rhombohedral CuIr (R$\bar{3}$m) by LAK => energy of formation 0.05 eV per atom
orthorhombic ordered Ga$_{0.25}$Al$_{0.75}$N (Pmc2$_{1}$), ordered, space group Pmc21, 33% unlike pairs by LDA (remark: doubtful: it includes the strain energy of another functional's geometry) => energy of formation -1.52 eV per atom
Cs2CdSe2O6 (R-3m) by MACE-MPA-0 (machine-learned potential) => energy of formation -1.42 eV per atom
orthorhombic VTaAsP (Imm2) by PET-OMat-S (machine-learned potential) => energy of formation -0.62 eV per atom
rhombohedral InAlSe$_{2}$Te (R3m) by PBE+D3(BJ) => energy of formation -0.48 eV per atom
trigonal GeWS$_{2}$Te$_{2}$ (P3m1) by rev-vdW-DF2 => energy of formation -0.18 eV per atom
orthorhombic ordered PbS$_{0.25}$Se$_{0.75}$ (Imma) by PBEsol => energy of formation -0.57 eV per atom
trigonal WNbS$_{3}$Se (P3m1) by PBE+D3(BJ) => energy of formation -0.97 eV per atom
monoclinic ZrSi$_{3}$O$_{8}$ (Pm) by PBEsol => energy of formation -2.85 eV per atom
In2AlP3 (I-4m2) by LDA (remark: doubtful: it includes the strain energy of another functional's geometry) => energy of formation -0.34 eV per atom
cubic TaBiSn$_{2}$O$_{6}$ (Fm$\bar{3}$m) by WC (remark: doubtful: it includes the strain energy of another functional's geometry) => energy of formation -1.51 eV per atom
monoclinic HfSi$_{3}$O$_{8}$ (C2/m) by PBE => energy of formation -2.72 eV per atom
orthorhombic VMgO$_{3}$ (Cmcm) by r2SCAN => energy of formation -2.86 eV per atom
PbSnO3 (I4/m) by PBE => energy of formation -1.36 eV per atom
orthorhombic Ni$_{4}$O$_{5}$ (Cmcm) by r2SCAN (remark: doubtful) => energy of formation -0.99 eV per atom
trigonal NbTi$_{4}$CrN$_{6}$ (P$\bar{3}$m1) by LDA (remark: doubtful: it includes the strain energy of another functional's geometry) => energy of formation -2.03 eV per atom
rhombohedral ordered Hf$_{0.4}$Ti$_{0.6}$N (R$\bar{3}$m) by PET-OMat-S (machine-learned potential) => energy of formation -1.78 eV per atom
tetragonal AlCoRuTa (P4mm) by MACE-MPA-0 (machine-learned potential) => energy of formation -0.52 eV per atom
tetragonal Hg$_{3}$S$_{2}$Se (I$\bar{4}$m2) by LDA => energy of formation -0.22 eV per atom
CsTlHfF6 (P3m1) by PBEsol => energy of formation -3.21 eV per atom
orthorhombic In$_{2}$La (Imma) by PBEsol => energy of formation -0.56 eV per atom
rhombohedral Bi$_{2}$Pd$_{4}$ZrCa (R$\bar{3}$m) by PBE (remark: doubtful: it includes the strain energy of another functional's geometry) => energy of formation -0.57 eV per atom
MoW2N3 (I4/mmm) by PBE => energy of formation -0.06 eV per atom
Zn2SiO4 (I4/mmm) by RPBE (remark: doubtful: it includes the strain energy of another functional's geometry) => energy of formation -1.40 eV per atom [observed: Zn2SiO4 (R-3): formation enthalpy = -1636.7 kJ/mol, or -2.4233 eV/atom (298 K)]